First-principles data

HSE06 (relaxed in HSE06) + transition-state theory with r2SCAN prefactors gives oxygen vacancy in low-density amorphous InGaZnO4 (4.75 g/cm³) (simulation cell of 168 atoms, sample ID 2) (remark: a learned potential made the glass; not checked against measurements; the highest saddle's energy is only estimated) an activation energy for defect diffusion (charge +2, 100–400 °C) of 1.75 eV and a common logarithm of the pre-exponential diffusion constant D₀ in cm² s⁻¹, charge state +2, 100 to 400 °C of -0.8.
r2SCAN + transition-state theory gives vacant O site in amorphous In–Ga–Zn oxide (In:Ga:Zn = 4:2:3) (simulation cell of 168 atoms, sample ID 4) (remark: a learned potential made the glass; not checked against measurements) an activation energy for defect diffusion (charge +2, 100–400 °C) of 1.23 eV and a common logarithm of the pre-exponential diffusion constant D₀ in cm² s⁻¹, charge state +2, 100 to 400 °C of -1.8.
DD-PBE0 + transition-state theory with r2SCAN prefactors gives H at an interstitial site in amorphous In-Ga-Zn oxide (In:Ga:Zn = 3:1:2 at. ratio) (simulation cell of 168 atoms, sample ID 3) (remark: a learned potential made the glass; the activation energy is too high, to judge by measurements; corrected for the glass's own relaxation) an activation energy for defect diffusion (charge +1, 100–400 °C) of 1.30 eV and a common logarithm of the pre-exponential diffusion constant D₀ in cm² s⁻¹, charge state +1, 100 to 400 °C of -1.5.
HISS + transition-state theory with r2SCAN prefactors gives H at an interstitial site in amorphous In-Ga-Zn oxide (In:Ga:Zn = 10:1:1 at. ratio) (simulation cell of 177 atoms, sample ID 2) (remark: a learned potential made the glass; the activation energy is too high, to judge by measurements) an activation energy for defect diffusion (charge +1, 100–400 °C) of 1.88 eV and a common logarithm of the pre-exponential diffusion constant D₀ in cm² s⁻¹, charge state +1, 100 to 400 °C of 0.7.
HISS + transition-state theory with r2SCAN prefactors predicts that interstitial H in amorphous In-Ga-Zn oxide (In:Ga:Zn = 1:3:2) (168-atom sample no. 8) (remark: a learned potential made the glass; the activation energy is too high, to judge by measurements) has an activation energy for defect diffusion (charge +1, 100–400 °C) of 1.27 eV and a common logarithm of the pre-exponential diffusion constant D₀ in cm² s⁻¹, charge state +1, 100 to 400 °C of -1.4.
DD-PBE0 + transition-state theory with r2SCAN prefactors predicts that V_O defect in amorphous Ga2O3 (simulation cell of 180 atoms, sample ID 2) (remark: a learned potential made the glass; not checked against measurements) has an activation energy for defect diffusion (charge +2, 100–400 °C) of 1.81 eV and a common logarithm of the pre-exponential diffusion constant D₀ in cm² s⁻¹, charge state +2, 100 to 400 °C of -1.6.
r2SCAN + transition-state theory gives interstitial H in amorphous In-Ga-Zn oxide (In:Ga:Zn = 5:1:6) (162-atom sample no. 4) (remark: a learned potential made the glass; the activation energy is too high, to judge by measurements) an activation energy for defect diffusion (charge +1, 100–400 °C) of 0.94 eV and a common logarithm of the pre-exponential diffusion constant D₀ in cm² s⁻¹, charge state +1, 100 to 400 °C of -1.5.
r2SCAN + transition-state theory predicts that V_O in a-Ga-Zn-O (Ga:Zn = 2:1) (simulation cell of 168 atoms, sample ID 3) (remark: a learned potential made the glass; not checked against measurements) has an activation energy for defect diffusion (charge +2, 100–400 °C) of 1.77 eV and a common logarithm of the pre-exponential diffusion constant D₀ in cm² s⁻¹, charge state +2, 100 to 400 °C of -0.5.
r2SCAN + transition-state theory gives interstitial H in amorphous Ga-Zn oxide (Ga:Zn = 1:2) (156-atom sample no. 6) (remark: a learned potential made the glass; the activation energy is too high, to judge by measurements; a lower path may be missing) an activation energy for defect diffusion (charge +1, 100–400 °C) of 1.17 eV and a common logarithm of the pre-exponential diffusion constant D₀ in cm² s⁻¹, charge state +1, 100 to 400 °C of -0.5.
r2SCAN + transition-state theory predicts that hydrogen interstitial (H_i) in amorphous Ga-Zn oxide with Ga:Zn = 1:1 (simulation cell of 162 atoms, sample ID 7) (remark: a learned potential made the glass; the activation energy is too high, to judge by measurements) has an activation energy for defect diffusion (charge +1, 100–400 °C) of 1.26 eV and a common logarithm of the pre-exponential diffusion constant D₀ in cm² s⁻¹, charge state +1, 100 to 400 °C of -1.5.
HSE06 (relaxed in HSE06) + transition-state theory with r2SCAN prefactors gives hydrogen interstitial (H_i) in amorphous In-Zn oxide with In:Zn = 1:2 (simulation cell of 156 atoms, sample ID 4) (remark: a learned potential made the glass; the activation energy is too high, to judge by measurements) an activation energy for defect diffusion (charge +1, 100–400 °C) of 1.13 eV and a common logarithm of the pre-exponential diffusion constant D₀ in cm² s⁻¹, charge state +1, 100 to 400 °C of -1.5.
r2SCAN + transition-state theory gives vacant O site in amorphous In–Ga–Zn oxide (In:Ga:Zn = 1:3:6) (simulation cell of 154 atoms, sample ID 3) (remark: a learned potential made the glass; not checked against measurements) an activation energy for defect diffusion (charge +2, 100–400 °C) of 1.50 eV and a common logarithm of the pre-exponential diffusion constant D₀ in cm² s⁻¹, charge state +2, 100 to 400 °C of -0.8.
HSE06 (relaxed in HSE06) + transition-state theory with r2SCAN prefactors predicts that hydrogen interstitial (H_i) in amorphous Ga-Zn oxide with Ga:Zn = 5:1 (simulation cell of 174 atoms, sample ID 1) (remark: a learned potential made the glass; the activation energy is too high, to judge by measurements) has an activation energy for defect diffusion (charge +1, 100–400 °C) of 1.36 eV and a common logarithm of the pre-exponential diffusion constant D₀ in cm² s⁻¹, charge state +1, 100 to 400 °C of -1.5.
HISS + transition-state theory with r2SCAN prefactors predicts that interstitial H in amorphous In-Zn oxide (In:Zn = 2:1) (168-atom sample no. 7) (remark: a learned potential made the glass; the activation energy is too high, to judge by measurements; the highest saddle's energy is only estimated) has an activation energy for defect diffusion (charge +1, 100–400 °C) of 1.34 eV and a common logarithm of the pre-exponential diffusion constant D₀ in cm² s⁻¹, charge state +1, 100 to 400 °C of -1.0.
HSE06 + transition-state theory with r2SCAN prefactors predicts that H at an interstitial site in amorphous In-Ga-Zn oxide (In:Ga:Zn = 1:1:2 at. ratio) (simulation cell of 162 atoms, sample ID 1) (remark: a learned potential made the glass; the activation energy is too high, to judge by measurements) has an activation energy for defect diffusion (charge +1, 100–400 °C) of 1.20 eV and a common logarithm of the pre-exponential diffusion constant D₀ in cm² s⁻¹, charge state +1, 100 to 400 °C of -1.6.
r2SCAN + transition-state theory predicts that vacant O site in amorphous In–Ga–Zn oxide (In:Ga:Zn = 2:1:1) (simulation cell of 171 atoms, sample ID 5) (remark: a learned potential made the glass; not checked against measurements) has an activation energy for defect diffusion (charge +2, 100–400 °C) of 1.45 eV and a common logarithm of the pre-exponential diffusion constant D₀ in cm² s⁻¹, charge state +2, 100 to 400 °C of -2.0.
r2SCAN + transition-state theory predicts that V_O in a-In-Ga-O (In:Ga = 2:1) (simulation cell of 180 atoms, sample ID 8) (remark: a learned potential made the glass; not checked against measurements; the highest saddle's energy is only estimated) has an activation energy for defect diffusion (charge +2, 100–400 °C) of 0.94 eV and a common logarithm of the pre-exponential diffusion constant D₀ in cm² s⁻¹, charge state +2, 100 to 400 °C of -3.0.
HISS + transition-state theory with r2SCAN prefactors predicts that an O vacancy in amorphous In-Ga-Zn oxide (In:Ga:Zn = 1:1:4) (156-atom sample no. 4) (remark: a learned potential made the glass; not checked against measurements) has an activation energy for defect diffusion (charge +2, 100–400 °C) of 1.82 eV and a common logarithm of the pre-exponential diffusion constant D₀ in cm² s⁻¹, charge state +2, 100 to 400 °C of -0.4.
HSE06 (relaxed in HSE06) + transition-state theory with r2SCAN prefactors gives vacant O site in amorphous In–Ga–Zn oxide (In:Ga:Zn = 5:1:3) (simulation cell of 168 atoms, sample ID 1) (remark: a learned potential made the glass; not checked against measurements; a lower path may be missing) an activation energy for defect diffusion (charge +2, 100–400 °C) of 1.19 eV and a common logarithm of the pre-exponential diffusion constant D₀ in cm² s⁻¹, charge state +2, 100 to 400 °C of -2.9.
DD-PBE0 + transition-state theory with r2SCAN prefactors gives vacant O site in amorphous In–Ga–Zn oxide (In:Ga:Zn = 2:3:1) (mean over samples) (remark: a learned potential made the glass; not checked against measurements) an activation energy for defect diffusion (charge +2, 100–400 °C) of 1.53 eV.
DD-PBE0 + transition-state theory with r2SCAN prefactors predicts that H at an interstitial site in amorphous In-Ga-Zn oxide (In:Ga:Zn = 4:1:1 at. ratio) (simulation cell of 174 atoms, sample ID 3) (remark: a learned potential made the glass; the activation energy is too high, to judge by measurements) has an activation energy for defect diffusion (charge +1, 100–400 °C) of 1.36 eV and a common logarithm of the pre-exponential diffusion constant D₀ in cm² s⁻¹, charge state +1, 100 to 400 °C of -1.1.
DD-PBE0 + transition-state theory with r2SCAN prefactors predicts that interstitial H in amorphous In-Ga oxide (In:Ga = 1:1) (180-atom sample no. 1) (remark: a learned potential made the glass; the activation energy is too high, to judge by measurements) has an activation energy for defect diffusion (charge +1, 100–400 °C) of 1.41 eV and a common logarithm of the pre-exponential diffusion constant D₀ in cm² s⁻¹, charge state +1, 100 to 400 °C of -1.5.
HISS + transition-state theory with r2SCAN prefactors predicts that hydrogen interstitial (H_i) in amorphous In-Sn oxide with In:Sn = 9:1 (simulation cell of 153 atoms, sample ID 5) (remark: a learned potential made the glass; the activation energy is too high, to judge by measurements) has an activation energy for defect diffusion (charge +1, 100–400 °C) of 0.99 eV and a common logarithm of the pre-exponential diffusion constant D₀ in cm² s⁻¹, charge state +1, 100 to 400 °C of -2.6.
r2SCAN + transition-state theory gives vacant O site in amorphous In–Ga–Zn oxide (In:Ga:Zn = 1:2:1) (simulation cell of 171 atoms, sample ID 1) (remark: a learned potential made the glass; not checked against measurements) an activation energy for defect diffusion (charge +2, 100–400 °C) of 1.63 eV and a common logarithm of the pre-exponential diffusion constant D₀ in cm² s⁻¹, charge state +2, 100 to 400 °C of -0.1.